Simulation summary

scandium aluminum oxide (ScAlO3) (P6_3/mmc, No. 194); r2SCAN meta-GGA; ΔEf -3.50 eV per atom
praseodymium osmium silicide (PrOsSi) (P4/nmm, No. 129); r2SCAN meta-GGA; ΔEf -0.67 eV per atom
Nd4Ni4In (Immm); r2SCAN meta-GGA; ΔEf -0.37 eV per atom
ScHfCN (P4/mmm); r2SCAN meta-GGA; ΔEf -1.60 eV per atom
intermetallic Pd2AuAl (P4/mmm, No. 123); r2SCAN meta-GGA; ΔEf -0.64 eV per atom
La6IrGa2 (P-62m); r2SCAN meta-GGA; ΔEf -0.54 eV per atom
Mg3Au15Zn7In3 (R3); r2SCAN meta-GGA; ΔEf -0.26 eV per atom
copper manganese oxide (Cu3Mn3O8) (P4_32_12, No. 96); r2SCAN meta-GGA; ΔEf -1.53 eV per atom